DFT results

According to HSE06, Zr on the Hf site (Zr(Hf)) in baddeleyite-type hafnium oxide (charge -1, spin 1/2, about C1 symmetry, nucleus: Hf with 7 O at 2.05 to 2.25 Å, 3.57 Å from the atom with the most spin) (remark: hardly checked against measurements for such a metal; the orbital term is left out, and may be large; the isotropic part lacks core polarization) has an A_iso(¹⁷⁷Hf) of 7.50 MHz and a ¹⁷⁷Hf dipolar HFC A_dip (A∥ = A_iso + 2A_dip) of 0.29 MHz.